{"compound": "melilite-type strontium zinc silicate", "system": "In at the Zn position, 1 in every 4 substituted", "method": "r²SCAN", "calculated max. energy gap near EF [eV]": 3.369, "calculated ε(lowest unoccupied) − ε(highest occupied) [eV]": 0.266}